Task: estimate the r²SCAN result for tetragonal Y-Pd-Sn compound Y2Pd2Sn in #127.
Answer: shear modulus 33.1 GPa, Young's modulus 89.0 GPa, Poisson ratio 0.34, density 7.72 g/cm³, hydrostatic bulk modulus 95.5 GPa and universal anisotropy index 0.25

Task: estimate the r²SCAN result for orthorhombic V-Ru-Pt compound V2RuPt in #65.
Answer: shear modulus 122 GPa, Young's modulus 314 GPa, Poisson ratio 0.29, density 12 g/cm³, hydrostatic bulk modulus 244 GPa and universal anisotropy index 0.50

Q: What does r²SCAN give for La3Mg4Ga4 in Immm?
A: The shear modulus is 42.4 GPa, the Young's modulus is 102 GPa, the Poisson ratio is 0.20, the density is 4.95 g/cm³, the hydrostatic bulk modulus is 55.4 GPa and the universal anisotropy index is 0.34.

Q: What does r²SCAN give for CoAuAl2 in P4/mmm?
A: The shear modulus is 72.7 GPa, the Young's modulus is 190 GPa, the Poisson ratio is 0.30, the density is 9.37 g/cm³, the hydrostatic bulk modulus is 161 GPa and the universal anisotropy index is 0.47.